DFT results

We ran r²SCAN with semicore states on an O atom (bonded to 3 In at 2.06 to 2.14 Å) in a-InGaZnO4 (cooling rate 3 K/ps) (defect-free quenched configuration #5) (remark: such values missed their lab check; a learned potential made the glass) and found that its C_Q (e²qQ/h) of ¹⁷O is 4.64 MHz.